DFT results

compound  space group  case  theory  remark  result  experiment
TaTi9Rh6  Cmmm  close pair  PET-OMAD-S (machine-learned potential)  -  E_int of the pair (< 0 for attraction) -0.034 eV  -
BiInO₂  P6₃/mmc, #194  -  r2SCAN  -  cell parameter a 3.352 Å; lattice parameter c 13.81 Å; density 8.789 g/cm^3; average distance from each atom to its closest neighbor 2.255 Å; shortest interatomic distance 2.214 Å  -
GaRh₄La₂As₃  C222, #21  Ni_Rh (site 2 of 3), 1 out of 12  HSE06  -  density of states N(E) averaged over approximately E_F ± 0.4 eV 0.455 states/eV per atom  -
Al₂MnCr  -  slab model of the (110) surface, ≈10 Å thick, Al → Ga substitution at the outermost Al sites  r2SCAN  doubtful  total magnetic moment per atom 0.01 μB/atom  -
MnN₄H₈Cl₂  C2/m, #12  C_N, 1 out of 12  HSE06  -  cell parameter a 9.113 Å; lattice constant b 8.298 Å; lattice parameter c 4.272 Å; ⟨d⟩ from the doped site to its 2 NNs 1.088 Å; relative change in volume per atom -0.594 %  -
CuAg₃  -  slab model of the (0001) surface, around 9 Å in thickness  PBEsol+D3  -  workfunction 4.67 eV  -
cinnabar HgTe  -  -  HSE06  -  theoretical largest gap near E_F 1.459 eV; theoretical HOMO-LUMO energy gap ΔE_HL 1.459 eV  HgTe (zincblende, F-43m): band gap = 0.0 eV (298 K, zero-gap, direct)
In₄Na₄AsP₃  P1, #1  -  LDA  doubtful: it includes the strain energy of another functional's geometry  excess enthalpy over a mechanical mixture of C2/m NaInP and C2/m NaInAs 1.022 meV atom⁻¹  -
Pb₄AsI₅  P-1, #2  neutral V_Pb (next to 1 As and 5 I), relative to the pure elements, supercell of 30 atoms  r2SCAN  doubtful  ΔE_f 2.28 eV  -
(11-20)-oriented GaCuPdBa surface  R3m, #160  6.6 Å slab  WC  doubtful: it includes the strain energy of another functional's geometry  surface energy γ 0.87 J/m²  -
Y2ScAlO6  R-3  Pb substituting for Sc, 1 in 4  revM11  -  theoretical HOMO-LUMO energy gap ΔE_HL 6.167 eV; net spin magnetization integrated over the cell 1 μB; maximum spin magnetic moment on a single atom 0.339 μB  -
(110)-oriented CuAuLa₂ surface  Pmn2₁, #31  7.9 Å slab  optB86b-vdW  doubtful: it includes the strain energy of another functional's geometry  surface energy γ 1.12 J/m²  -
Nb₂Ta₃TiC₃  P3m1, #156  neutral V_Ti, relative to the pure elements, supercell of 36 atoms  MACE-MPA-0 (machine-learned potential)  -  ΔE_f 4.60 eV  -
Ca2ScPt7P3  I-4m2  -  BEEF-vdW  -  density of states N(E) averaged over approximately E_F ± 0.4 eV 0.324 states/eV per atom  -
Ni₂Ca₂Ge  -  slab model of the (100) surface, film thickness ~9 Å, plane indexed on the ordered lattice  PBEsol  -  workfunction 2.89 eV  -
Sc₄ZnMgSe₈  F-43m, #216  -  r2SCAN  -  CBM effective mass 0.32 m_0  -